crystal	system	method	remark	log10 θeq of the intact molecule at 250 °C, neglecting reactions
amorphous Ta2O5 with 4.7 OH/nm²	H2 adsorbed on a full inhibitor layer of trimethoxy(propyl)silane (bound by Si(nPr)(OMe)3 + H* → SiC5H13O2* + CH4O; 1.6 per nm²), 10 Pa gas pressure, 1.27 nm² cell	transition-state theory on r2SCAN+rVV10	this method missed its lab check on layers' densities and losses; one patch of a glass that a learned potential made; the slab has a lower form	-8.7